DD-PBE0 on HSE06 geometries gives interstitial Hf in monoclinic HfO2 (space group P21/c) (charge +1, spin 1/2, about C1 symmetry, nucleus: O with 4 Hf at 2.11 to 2.25 Å, 3.35 Å from the atom with the most spin) an isotropic ¹⁷O hyperfine coupling a of -14.8 MHz, an axial ¹⁷O hyperfine coupling b (A∥ = a + 2b) of -3.31 MHz, a quadrupole coupling eQVzz/h of ¹⁷O of -0.95 MHz and a net spin on the atom (in its Voronoi cell) of 0.050 electrons.